Simulation summary

| Crystal | Space group | Case | Method | Remark | Result |
|---|---|---|---|---|---|
| MoP | P-6m2 | B interstitial (B(i)), most stable site, B next to 3 P and 6 Mo | DFT (r2SCAN) | - | B vibrational energy ħω (lowest of three modes, frozen host lattice) 42 meV; B LVM energy (middle of 3 modes, fixed host) 72 meV; ħω_max of the three B modes (fixed host) 72 meV |
| V2N | P-31m | B migration by the interstitial mechanism, at the highest saddle for diffusion in three dimensions, B next to 6 V, host N displaced off the lattice sites | DFT (r2SCAN) | - | B vibrational energy ħω (lowest of three modes, frozen host lattice) 84 meV; B LVM energy (middle of 3 modes, fixed host) 87 meV; ħω_max of the three B modes (fixed host) 93 meV |
| V | Im-3m | B(i) migration, at the highest saddle for diffusion in three dimensions, B next to 8 V | DFT (r2SCAN) | run without spin, though r2SCAN would give the crystal moments | lower B vibrational frequency ħω normal to the jump path in a rigid host lattice 83 meV; higher vibrational energy ħω of B perpendicular to the migration path (host atoms fixed) 83 meV |